First-principles data

Compound	Space group	Case	Theory	Result
Mg4ZnS5	R3m	+0.75% uniaxial strain along [11-20]	HSE06	calculated smallest direct gap 3.866 eV; energy relative to the unstrained cell 0.227 meV/atom; uniaxial stress, positive in tension 0.474 GPa
tetragonal Sc2CrNi9	P4/mmm	-	r2SCAN	volume 11.9 Å³/atom
orthorhombic W2VSnS8	Imm2	-1.5% biaxial strain parallel to (010)	PBEsol+DMFT	calculated band gap 0.00 eV
rhombohedral In4BP2As3	R3m	-	PET-OMAD-S (machine-learned potential)	bulk modulus 64 GPa